First-principles data

formula; symmetry; system; method; density of electronic states g(E) within roughly 0.4 eV on either side of the Fermi level [states/eV per atom]
CaZrIr4Si4; P4/mmm, #123; Al replacing Si (Al_Si) (site 2 of 2), substituted fraction x = 1/16; r2SCAN+SOC; 0.309
Ti3Si2; P4/mbm, #127; -; LDA; 0.812